Computed values

Compound; Symmetry; System; Method; Remark; Result
Mo atom dissolved interstitially in amorphous Y₂Si₂O₇; -; charge: 0, configurational average over supercells; r²SCAN; a learned potential made the glass; "Q_Bader(Mo) at the saddle point of the migration path 0.95 e; transition-state total magnetic moment for migration 3 μ_B; closest-atom distance from Mo in the transition-state configuration for migration 2.05 angstrom; host strain energy at the saddle point of the hop 6.18 eV"
uncovered (111) face of In₂O₃ in its bixbyite form; -; Mo atom (bonded to 2 O and 2 Cl, and to O of the surface) of intact adsorbed MoO2Cl2, 0.56 nm⁻² coverage; r2SCAN on r2SCAN+rVV10 geometries; "at best metastable, as a reacted form is lower; less sure, as electrons probably drifted into a level that the hole pulls down"; "final-state Bader charge of Mo, including the core-hole charge 2.18 e; increase in the adsorbate's Bader electron population with the core hole (an overestimate of the charge transfer) 0.60"
TaN; P-62m; Mo on Ta's site, the lowest of the inequivalent sites; r²SCAN; -; "QTAIM atomic charge q(Mo) 0.77 e; μ(Mo) 0 μ_B; relaxation volume -1.1 Å^3; d_min(Mo-N) 2.02 angstrom"
half-monolayer (2×1) phase of O in triply coordinated sites on Mo(110); -; "surface Mo atom (bonded to O and 10 Mo, and to Cl of the adsorbate; 1.1 Å below the adsorbate-free surface's top heavy atom) beside intact adsorbed MoOCl4, 0.89 nm⁻² coverage"; r2SCAN on r2SCAN+rVV10 geometries; "partly dissociated, with a bond stretched by over 18%; at best metastable, as a reacted form is lower"; "Bader atomic charge q(Mo) in the electronic ground state 0.53 e; final-state Bader charge of Mo, including the core-hole charge 0.09 e"
Ni₂Si; Pnma; molybdenum replacing silicon (Mo(Si)); r²SCAN; -; "QTAIM atomic charge q(Mo) 0.76 e; μ(Mo) 0 μ_B; relaxation volume 5.9 Å^3; d_min(Mo-Ni) 2.40 angstrom; d_min(Mo-Si) 2.93 angstrom"
an extra Mo atom in amorphous CaMgSi2O6; -; charge +3, mean over cells; r²SCAN; a learned potential made the glass; "Q_Bader(Mo) at the saddle point of the migration path 1.86 e; transition-state total magnetic moment for migration 3 μ_B; closest-atom distance from Mo in the transition-state configuration for migration 2.05 angstrom; host strain energy at the saddle point of the hop 6.37 eV"
Mo(110)–amorphous SiO₂–Mo(110) junction with O added at an areal density of 1.8 nm⁻²; -; "Mo atom (bonded to 1 O at 2.36 Å, 8 Mo at 2.52 to 3.05 Å and 1 La at 3.10 Å; bonded to the added La; in the electrode's outer plane) at La on Mo's site (1.6 Å into the amorphous SiO2 from the electrode's outer plane) in a stack"; r²SCAN; "one small model of the interface; the stack has a lower, rebuilt form; includes a wider rearrangement of the stack; atoms move off their sites"; net atomic charge of Mo from Bader analysis of the ground state -0.05 e
Mo atom dissolved interstitially in amorphous MgSiO₃; -; defect charge 0, energetically preferred site of each cell, arithmetic mean over cells; r²SCAN; a learned potential made the glass; "Bader effective charge of Mo, positive for electron loss 0.56 e; total magnetization 4 μ_B"